{"compound": "Mo2CrMn3", "space_group": "R-3m", "system": "(0001)-plane biaxial strain: +1%", "method": "DFT (PBEsol)", "lowest optical phonon frequency at Γ (imaginary shown as negative) [cm^-1]": 133.4}
{"compound": "Rh3Co", "space_group": "Pm-3m", "method": "optB86b-vdW", "lowest optical phonon frequency at Γ (imaginary shown as negative) [cm^-1]": 148.3}
{"compound": "ZrVNbN3", "space_group": "P3m1", "method": "HSE06 hybrid DFT", "lowest optical phonon frequency at Γ (imaginary shown as negative) [cm^-1]": 119.2}
{"compound": "Ba2Zn2As2O", "space_group": "I4/mmm", "method": "r2SCAN meta-GGA", "lowest optical phonon frequency at Γ (imaginary shown as negative) [cm^-1]": -46.32}
{"compound": "Cu2GeSTe2", "space_group": "Imm2", "system": "+3% [001] uniaxial strain", "method": "r2SCAN meta-GGA", "lowest optical phonon frequency at Γ (imaginary shown as negative) [cm^-1]": 54.52}
{"compound": "Li2LaGaO4", "space_group": "I-42m", "system": "on the lattice of Li2LaAlO4", "method": "r2SCAN meta-GGA", "lowest optical phonon frequency at Γ (imaginary shown as negative) [cm^-1]": 174.5, "mean clamped-ion dielectric constant": 3.765, "static refractive index n(0) averaged over directions": 1.940, "birefringence Δn (n_e − n_o)": 0.018}
{"compound": "TaNi2Ag", "space_group": "P4/mmm", "system": "using the VNi2Ag cell parameters", "method": "DFT (PBEsol)", "lowest optical phonon frequency at Γ (imaginary shown as negative) [cm^-1]": 113.2}
{"compound": "SrBaNI", "space_group": "P63mc", "method": "DFT (PBEsol)", "lowest optical phonon frequency at Γ (imaginary shown as negative) [cm^-1]": 32.78, "mean clamped-ion dielectric constant": 6.051, "direction-averaged lattice contribution to the thermal conductivity at 300 K [W/mK]": 1.689, "κ_L (⊥ c, 300 K) [W/mK]": 1.887, "lattice thermal conductivity κ_L along c at 300 K [W/mK]": 1.292, "mean phonon thermal conductivity κ_ph at 300 K, excluding phonon-isotope scattering [W/mK]": 1.690}
{"compound": "NbMo4Si", "space_group": "Amm2", "system": "-1% [001] uniaxial strain", "method": "PET-OMat-S (machine-learned potential)", "lowest optical phonon frequency at Γ (imaginary shown as negative) [cm^-1]": 91.22}
{"compound": "Ru2HfGe2", "space_group": "I4/mmm", "method": "DFT (PBEsol)", "lowest optical phonon frequency at Γ (imaginary shown as negative) [cm^-1]": 65.80}
{"compound": "MgLaAuGa", "space_group": "F-43m", "method": "r2SCAN meta-GGA", "lowest optical phonon frequency at Γ (imaginary shown as negative) [cm^-1]": 72.16}
{"compound": "Sc2GaAlN4", "space_group": "P4mm", "method": "MACE-MPA-0 (machine-learned potential)", "lowest optical phonon frequency at Γ (imaginary shown as negative) [cm^-1]": -171.1}
{"compound": "Au3NbSe4", "space_group": "P-43m", "method": "PET-MAD-S 1.6 (machine-learned potential)", "lowest optical phonon frequency at Γ (imaginary shown as negative) [cm^-1]": 18.77}
{"compound": "TaPt", "space_group": "P4/nmm", "system": "+3% biaxial strain parallel to (100), zero out-of-plane strain", "method": "EAM (force field)", "lowest optical phonon frequency at Γ (imaginary shown as negative) [cm^-1]": 80.43}
{"compound": "hexagonal diamond elemental silicon", "system": "(11-20)-plane biaxial strain: +2%", "method": "PET-OMAD-S (machine-learned potential)", "lowest optical phonon frequency at Γ (imaginary shown as negative) [cm^-1]": 99.93}
{"compound": "InAl2P2N", "space_group": "I-4m2", "method": "PET-OMat-S (machine-learned potential)", "lowest optical phonon frequency at Γ (imaginary shown as negative) [cm^-1]": 81.41, "direction-averaged lattice contribution to the thermal conductivity at 300 K [W/mK]": 13.42, "κ_L (⊥ c, 300 K) [W/mK]": 16.66, "mean phonon thermal conductivity κ_ph at 300 K, excluding phonon-isotope scattering [W/mK]": 13.44}
{"compound": "Cu2ZrP2", "space_group": "P-3m1", "method": "r2SCAN meta-GGA", "lowest optical phonon frequency at Γ (imaginary shown as negative) [cm^-1]": 107.7}
{"compound": "Nb2W", "space_group": "I4/mmm", "method": "r2SCAN meta-GGA", "lowest optical phonon frequency at Γ (imaginary shown as negative) [cm^-1]": 171.5}
{"compound": "Ga4N2PAs", "space_group": "Pm", "method": "HSE06 hybrid DFT", "lowest optical phonon frequency at Γ (imaginary shown as negative) [cm^-1]": 66.19}
{"compound": "LuFClI", "space_group": "R3m", "method": "HSE06+D3(BJ)", "lowest optical phonon frequency at Γ (imaginary shown as negative) [cm^-1]": 82.69}
{"compound": "SrAl2Ge2O8", "space_group": "P-3", "method": "DFT (PBEsol)", "lowest optical phonon frequency at Γ (imaginary shown as negative) [cm^-1]": 84.06, "mean clamped-ion dielectric constant": 2.817, "static refractive index n(0) averaged over directions": 1.678, "birefringence Δn (n_e − n_o)": 0.001}
{"compound": "Bi2ScAlO6", "space_group": "R3", "system": "-0.75% biaxial strain in the (0001) plane", "method": "r2SCAN+D3(BJ)", "lowest optical phonon frequency at Γ (imaginary shown as negative) [cm^-1]": 79.52, "mean clamped-ion dielectric constant": 5.600, "static refractive index n(0) averaged over directions": 2.366, "birefringence Δn (n_e − n_o)": -0.060}
{"compound": "SrCu2SiSe2Te2", "space_group": "C2", "method": "HSE06 hybrid DFT", "lowest optical phonon frequency at Γ (imaginary shown as negative) [cm^-1]": 45.64}
{"compound": "K2Li2SeTe", "space_group": "P4mm", "system": "+2.4% uniaxial strain along [110], other dimensions held", "method": "r2SCAN meta-GGA", "lowest optical phonon frequency at Γ (imaginary shown as negative) [cm^-1]": 77.93, "mean clamped-ion dielectric constant": 3.908, "static refractive index n(0) averaged over directions": 1.977}
{"compound": "Cd4Hg3S6Se", "space_group": "R3m", "system": "at 1 GPa", "method": "DFT (PBEsol)", "lowest optical phonon frequency at Γ (imaginary shown as negative) [cm^-1]": 15.47}
{"compound": "AlB2-type ScZn2", "system": "(0001)-plane biaxial strain: -2%", "method": "r2SCAN meta-GGA", "lowest optical phonon frequency at Γ (imaginary shown as negative) [cm^-1]": 119.0}
{"compound": "CdHfF6", "space_group": "Fm-3m", "system": "at 16 GPa", "method": "r2SCAN meta-GGA", "lowest optical phonon frequency at Γ (imaginary shown as negative) [cm^-1]": -151.7, "mean clamped-ion dielectric constant": 2.068, "static refractive index n(0) averaged over directions": 1.438, "birefringence Δn (n_e − n_o)": 0.000}
{"compound": "Ru2NiPtO8", "space_group": "Immm", "method": "PET-OMat-S (machine-learned potential)", "lowest optical phonon frequency at Γ (imaginary shown as negative) [cm^-1]": 166.4}
{"compound": "KZrF5", "space_group": "Immm", "method": "BLYP+U", "lowest optical phonon frequency at Γ (imaginary shown as negative) [cm^-1]": 43.56, "mean clamped-ion dielectric constant": 1.881, "static refractive index n(0) averaged over directions": 1.371}
{"compound": "Ta2O5 (ditantalum pentoxide)", "space_group": "Cmmm", "system": "(010)-plane biaxial strain: +2.4%", "method": "DFT (PBEsol)", "lowest optical phonon frequency at Γ (imaginary shown as negative) [cm^-1]": -234.3, "mean clamped-ion dielectric constant": 5.602, "static refractive index n(0) averaged over directions": 2.367, "measured": "unstrained Ta2O5 (phase not stated): electronic permittivity 4.84 (refractive index squared), refractive index 2.27 (at 488 nm)"}
{"compound": "A15 trichromium silicide", "system": "(110)-plane biaxial strain: -3.6%", "method": "r2SCAN meta-GGA", "lowest optical phonon frequency at Γ (imaginary shown as negative) [cm^-1]": 223.9}
{"compound": "TiMnRhGe", "space_group": "F-43m", "system": "(001)-plane biaxial strain: +0.8%", "method": "HSE06 hybrid DFT", "lowest optical phonon frequency at Γ (imaginary shown as negative) [cm^-1]": 214.6}